| formula | system | theory | remark | result |
|---|---|---|---|---|
| thermal ALD, NiCp2/HCOOH, Ni on Ni(111) | doses: 10 Pa for 2 s then 100 Pa for 10 s, with 5 s purges | a mean-field microkinetic model on RPBE//rev-vdW-DF2 (worse than guessing on published processes) | this model missed its lab check; the model has no sink for the precursor's carbon, so any that stays limits growth; no growth of Ni; that may be false, as this functional puts deposition too far uphill | net Ni growth per cycle (100 °C) 0.00 atoms/nm²; net Ni growth per cycle (200 °C) 0.00 atoms/nm²; net Ni growth per cycle (300 °C) 0.00 atoms/nm²; net Ni growth per cycle (400 °C) 0.00 atoms/nm² |
| thermal ALD of NiSi on Ni/Si-terminated NiSi(010) (axes b < a < c) from NiCp(NO), then Si2Cl6, then H2 | doses: 10 Pa for 2 s then 100 Pa for 10 s then 100 Pa for 10 s, with 5 s purges | a mean-field microkinetic model on r²SCAN+rVV10//rev-vdW-DF2 (worse than guessing on published processes) | this model missed its lab check; growth from the precursor alone may be false; the model has no sink for the precursor's carbon, so any that stays limits growth; saturation is unsure, as dense layers rebuild the surface; no growth of NiSi, with solid SiO2 favoured; that may be false, as this functional puts deposition too far uphill | net Ni growth per cycle (400 °C) 0.096 atoms/nm²; net Si growth per cycle (400 °C) 0.099 atoms/nm² |